{"formula": "Cu3MgCd2P4", "sg": "P-42m", "xc": "SevenNet-0 (machine-learned potential)", "remark": "doubtful: the cell and its end members may not have kept one structure", "energy of mixing from Cu3Cd3P4 and Cu3Mg3P4 in the P-43m structure [meV/atom]": 3.082}